First-principles data

Ca on Al's site next to a vacancy of O in α-Al2O3 [R-3c] (charge 0, spin 1/2, about C1 symmetry, nucleus: Al with 5 O at 1.80 to 1.97 Å, 2.91 Å from the atom with the most spin) was studied in PBEsol on HSE06 geometries, where its aluminum-27 nuclear quadrupole coupling eQV_zz/h equals 3.57 MHz and its spin-up minus spin-down electron count in the atom's Voronoi cell equals 0.154 electrons. Within r²SCAN on HSE06 geometries, a pair made of a magnesium atom occupying an aluminum lattice site and a silicon atom occupying an aluminum lattice site in wurtzite AlN [P63mc, No. 186] (charge +1, spin 1/2, about C1 symmetry, nucleus: Al with 4 N at 1.86 to 1.91 Å, 1.9 Å from the atom with the most spin) (remark: the sign means little, as η is near 1) is found to have an aluminum-27 nuclear quadrupole coupling eQV_zz/h of -4.27 MHz.